Calculated properties

Ni(CH2CHCH2)Cp adsorbed on Ni-terminated δ-Ni2Si(100) (axes b < a < c) precovered with 3.8 Cl per nm², 1.05 nm² cell by rev-vdW-DF2 → shortest bond from adsorbate Ni to surface Si 2.34 Å, shortest bond from adsorbate Ni to surface Ni 2.62 Å, shortest bond from adsorbate C to surface Ni 2.05 Å, longest C-C bond length within the adsorbate 1.47 Å, longest Ni-C bond length within the adsorbate 2.20 Å
NiCp(NO) adsorbed on Ni/Si-terminated NiSi(111) precovered with 7.8 Ni per nm², 1.16 nm² cell by rev-vdW-DF2 → shortest bond from adsorbate Ni to surface Si 2.25 Å, shortest bond from adsorbate Ni to surface Ni 2.51 Å, shortest bond from adsorbate C to surface Ni 2.03 Å, shortest bond from adsorbate N to surface Ni 1.89 Å, longest Ni-C bond length within the adsorbate 2.15 Å, longest C-C bond length within the adsorbate 1.46 Å